Calculated properties

compound & system & method & remark & ETS − EIS, with the adsorbed reactant as initial state [eV] & activation energy of the reverse reaction from the separately adsorbed products [eV] & transition-state energy relative to that on the clean surface, both referenced to the gas phase [eV] \\
\hline
decomposition of surface-bound CH₃OH to surface-bound CH₃O and H on Ru(0001) with 5.9 coadsorbed CH₃ per nm² & surface cell area 1.02 nm² & rev-vdW-DF2 & this method missed its lab check on clean surfaces' barriers & 0.55 & 1.09 & 0.10 \\